Calculated properties

With r2SCAN meta-GGA, we obtain for GaIn₆P₂As₅ [R3m] (remark: doubtful: the gap is so narrow that the bands may be inverted) a harmonic mean of the directional hole effective masses of 0.065 mₑ.